* rock-salt tin monophosphide (Fm$\bar{3}$m): AM05 density of states within about 0.2 eV of the Fermi level 0.311 states/eV per atom, mean Fermi velocity 14.21 10⁵ m/s
* IrNi3GeSi3 (Pm): MACE-MPA-0 (machine-learned potential) energy of formation -0.5 eV/atom
* CdO$_4$Zn$_3$ (Pm), +1.5% (001) biaxial strain: PBE energy relative to the unstrained cell 2.743 meV/atom, mean in-plane stress, positive in tension 2.292 GPa
* CrSnO4 (P21/c): PBE+U net moment 0.0 μB/atom